Calculated properties

[r2SCAN meta-GGA] Pd13Te3 in Fd-3m, copper substituting for palladium (next to 1 Te), 1/26 substitution: DOS within ~0.4 eV of E_F = 0.568 states/eV per atom
[HSE06 hybrid DFT] MgLa12Al3 in P4/mmm, neutral vacancy on the aluminum sublattice (site 1 of 2), supercell of 32 atoms: DOS within ~0.4 eV of E_F = 1.111 states/eV per atom
[DFT (PBEsol)] IrNi2Ge in P4/mmm: DOS within ~0.4 eV of E_F = 0.884 states/eV per atom
[LAK] A15 V3Sn, molybdenum substituting for vanadium, doped with 16.7% molybdenum: DOS within ~0.4 eV of E_F = 1.022 states/eV per atom
[r2SCAN meta-GGA] SrLaPt2P2 in P-3m1: DOS within ~0.4 eV of E_F = 0.285 states/eV per atom
[r2SCAN+D3(BJ)] Pt5S4Se3Te3 in P1, neutral vacancy on the platinum sublattice (next to 2 S, 2 Se and 2 Te), supercell of 30 atoms (remark: doubtful: the cell, or its vacuum, may be too small for this result): DOS within ~0.4 eV of E_F = 0.211 states/eV per atom
[DFT (PBEsol)] Ta7PbW8 in Amm2, pair in the middle configuration: DOS within ~0.4 eV of E_F = 0.696 states/eV per atom
[AM05] PdAu14In in Amm2, neutral vacancy on the gold sublattice (site 4 of 7), supercell of 32 atoms: DOS within ~0.4 eV of E_F = 0.285 states/eV per atom
[rev-vdW-DF2] GdFeO3-type lanthanum titanium trioxide: DOS within ~0.4 eV of E_F = 0.459 states/eV per atom
[DFT-LDA] fluorite-type PtSn2 in Fm-3m, Pb substituting for Pt, 1 in 8 (remark: doubtful): DOS within ~0.4 eV of E_F = 0.516 states/eV per atom
[HSE12s] Ca2Cu4PtGe3 in P-4m2, neutral platinum-on-germanium antisite (4-fold site), supercell of 30 atoms: DOS within ~0.4 eV of E_F = 0.322 states/eV per atom
[DFT (PBEsol)] Rh2PtNi in P4/mmm, Fe substituting for Ni, 1 in 8: DOS within ~0.4 eV of E_F = 1.413 states/eV per atom, spin polarisation in the vicinity of the Fermi level = -12.05 %, net spin magnetisation per cell = 15.22 μB, maximum atom-resolved spin moment = 2.983 μB
[r2SCAN meta-GGA] HfRuPtSi2 in I-4m2: DOS within ~0.4 eV of E_F = 0.338 states/eV per atom
[r2SCAN meta-GGA] MnRuNiGa in F-43m, neutral manganese-on-gallium antisite, supercell of 32 atoms: DOS within ~0.4 eV of E_F = 0.567 states/eV per atom, spin polarisation in the vicinity of the Fermi level = 66.84 %, net spin magnetisation per cell = 36.92 μB, maximum atom-resolved spin moment = 3.647 μB
[HSE12s] Au12AgIn3 in Amm2: DOS within ~0.4 eV of E_F = 0.248 states/eV per atom
[MS2] BaPd2Al9 in P6/mmm: DOS within ~0.4 eV of E_F = 0.344 states/eV per atom